First-principles data

[r²SCAN] wurtzite AlN in P6₃mc, Li_Al-S_N, defect charge of -1: average partial charge from Bader analysis of 3 nitrogen atoms 2.4 Å away from the defect center = -2.34 e, average partial charge from Bader analysis of 3 aluminum atoms 2.8 Å away from the defect center = 2.37 e, net Bader charge of one aluminum atom located 2.9 Å from the centre of the defect = 2.40 e, net Bader charge of one nitrogen atom located 3.0 Å from the centre of the defect = -2.39 e, average partial charge from Bader analysis of 2 aluminum atoms 3.1 Å away from the defect center = 2.40 e, average partial charge from Bader analysis of 2 aluminum atoms 3.5 Å away from the defect center = 2.40 e
[r2SCAN on r2SCAN+rVV10 geometries] amorphous Si₃N₄ terminated with 4.3 F and 4.3 NH per nm², surface N atom (bonded to H and Si, and to O of the adsorbate; 0.4 Å below the adsorbate-free surface's top heavy atom) beside reacted O3 (split into O (on N) and O2 (on Si)), θ = 0.86 nm⁻² (remark: one small patch, and a learned potential made the glass; the surface is metastable, as it has a lower form; other products may be lower): N Bader charge (ground state) = -0.74 e, Bader charge of N with the core hole (hole charge included) = -0.83 e